Calculated properties

Calculations on As-site Ge (Ge(As)) in As1 Ba2 Bi1 Cd1 in Cmc2₁, #36 (substituted fraction x = 1/6) with r²SCAN+D3(BJ) yield a net spin moment of the cell of 0.909 μB and a largest spin moment on one atom of 0.302 μB. Calculations on S-site Se (Se(S)) (site 3 of 4) in Nb2 S8 Ta1 W1 in P6̄m2, #187 (substituted fraction x = 1/32) with HSE06+D3(BJ) (remark: doubtful: the cell isn't fully relaxed) yield a density of states within about 0.4 eV of the Fermi level of 0.359 states/eV per atom. With HSE06 hybrid DFT, we obtain for a neutral F monovacancy (V(F)) (site 2 of 3) in Ruddlesden-Popper K₃Ni₂F₇ (24-atom supercell) (remark: not the ground state) a mean outward shift of the defect site's first shell of neighbours of -0.095 Å and a largest shift of a host atom of 0.130 Å. Calculations on Mg7CuSi4 in Cm (middle pair) with r2SCAN meta-GGA (remark: doubtful: the reference from which the result counts may be unsound) yield an interaction energy of the pair (negative for attraction) of 0.567 eV. Calculations on a neutral H vacancy in H2MnSeO5 in C2/c (36-atom cell) with DFT-LDA (remark: not the ground state) yield a theoretical widest gap near the Fermi level of 0.882 eV and a theoretical gap between filled and empty levels of 0.034 eV. Calculations on Ba4 Zn3 in R3̄m, #166 with r2SCAN meta-GGA yield a density of states within about 0.4 eV of the Fermi level of 1.000 states/eV per atom. Calculations on the (010) surface of InAl3AsSb3 in Cm (6.5 Å film) with DFT-LDA (remark: doubtful: it includes the strain energy of another functional's geometry) yield a surface energy of 0.7 J/m². With BEEF-vdW, we obtain for the (001) surface of Ni1 O3 Si1 in C2/c, #15 (film thickness 7.3 Å) (remark: doubtful: the cells may differ in a second way, such as a distortion that only some of them made, so their differences needn't come from the stated change) an ionization potential of 6.3 eV. With r2SCAN meta-GGA, we obtain for Ni2 Sn1 Y2 in Immm, #71 a volume of 20 Å³ per atom. Calculations on the (100) surface of PtNi4Cu4 in I4/mmm (7.6 Å film) with r2SCAN meta-GGA (remark: doubtful: the reference from which the result counts may be unsound) yield a surface energy of 2.1 J/m². With HSE06 hybrid DFT, we obtain for Zn-site Cd (Cd(Zn)) (next to 12 Ni, 1 Zn and 3 Zr) in Ni8 Zn3 Zr1 in P3m1, #156 (substituted fraction x = 1/9) a substitution energy of 0.3 eV. Calculations on a 2D form of Al1 In1 S2 Se1 in Cmc2₁, #36 (thickness of 2 layers) with HSE06+D3 yield a theoretical smallest direct gap of 2.967 eV.